First-principles data

We ran r²SCAN+U on Ca$_2$CrF$_8$ (space group P$\bar{1}$, no. 2) and found that its μ_0M_s is 0.16 T.
We ran r²SCAN+U on Y2V3O9 (space group P21) and found that its μ_0M_s is 0.22 T.
We ran DFT-r2SCAN on Mn$_{11}$Ge$_8$ (space group Pnma, no. 62) and found that its μ_0M_s is 1.42 T and its spin polarization of the density of states at the Fermi level is -11 %. Measurements on it find a saturation moment per atom of 0.029 μB (Mn11Cr8 type, ferromagnetic state above 150 K).
When BaNi$_4$Ga$_2$ (space group P4$_2$/mnm, no. 136) is calculated with DFT-r2SCAN, the μ_0M_s is 0.12 T and the spin polarization of the density of states at the Fermi level is 8 %.
We ran DFT-r2SCAN on Tl$_2$CrV$_2$Se$_6$ (space group C2/m, no. 12) and found that its μ_0M_s is 0.26 T and its spin polarization of the density of states at the Fermi level is 84 %.
When CsPuSF$_2$ (space group Cmcm, no. 63) is calculated with DFT-r2SCAN, the μ_0M_s is 0.47 T and the spin polarization of the density of states at the Fermi level is 100 %.
When Zr$_3$Co$_8$Ga (space group R3m, no. 160) is calculated with DFT-r2SCAN, the μ_0M_s is 0.67 T and the spin polarization of the density of states at the Fermi level is -52 %.
We ran r²SCAN+U on Fe$_2$MoO$_4$ (molybdenum ferrite) (space group C2/m, no. 12) and found that its μ_0M_s is 0.15 T. Measurements on Fe2MoO4 (inverse spinel, Fd-3m) find a saturation moment per atom of 0.0257 μB (0 K).
When Zr$_3$Fe$_2$Rh (space group P4/mmm, no. 123) is calculated with DFT-r2SCAN, the μ_0M_s is 0.14 T and the spin polarization of the density of states at the Fermi level is 15 %.
When Ce4GePo3 (space group I4/mmm) is calculated with r²SCAN+rVV10, the μ_0M_s is 0.20 T and the spin polarization of the density of states at the Fermi level is 47 %.
When La5Pd2O12 (space group C2/m) is calculated with DFT-r2SCAN, the μ_0M_s is 0.040 T and the spin polarization of the density of states at the Fermi level is -88 %.
We ran r²SCAN+rVV10 on GdScCl$_6$ (space group C2, no. 5) and found that its μ_0M_s is 0.36 T.